DFT results

When a free-standing 1.12 nm thick (110) film of W (Im-3m) (5 atomic layers, with 7 F atoms/nm² adsorbed in an ordered layer on the top face) is calculated with PBEsol on rescaled r2SCAN geometries (remark: not checked against measurements), the E_ads per F atom (vs. ½ F₂, negative = exothermic, ZPE excluded) is -3.94 eV.
When a suspended (110)-oriented film, 1.14 nm in thickness, of tetragonal WSi₂ (#139) (5 atomic layers, with 5.6 F atoms/nm² adsorbed in an ordered layer on the top face) is calculated with r²SCAN (remark: not checked against measurements; magnetic here, unlike the bulk, perhaps spuriously), the E_ads per F atom (vs. ½ F₂, negative = exothermic, ZPE excluded) is -3.78 eV.